We ran r²SCAN on LuRu2Ta [Fm-3m, #225] and found that its cell volume per atom is 16.7 Å^3/atom.
When ilmenite-type BiNaO3 is calculated with r²SCAN, the bulk modulus B is 68 GPa.
When CuPdPt6 [Fm-3m, #225] is calculated with r²SCAN, the cell volume per atom is 14.8 Å^3/atom.
We ran r²SCAN on IrO16Zn7 [P1, #1] (remark: with spin-orbit coupling) and found that its decomposition energy ΔEd (compound minus competing phases) is 273 meV per atom.
We ran r²SCAN+rVV10 on AgIn2PSe2 [I-4m2, #119] and found that its energy cost of the most favourable interchange of two atoms of different species is 0.59 eV.
We ran r²SCAN+rVV10 on LaP7 [P2_1/c, #14] and found that its bulk modulus B is 63 GPa.
We ran r²SCAN+rVV10 on the (012) CsI3 surface [Pnma, #62] and found that its surface energy per unit area is 0.21 J m-2.
When the (001) Au4Cu3 surface [I4/mmm, #139] is calculated with r²SCAN, the surface energy per unit area is 0.86 J m-2.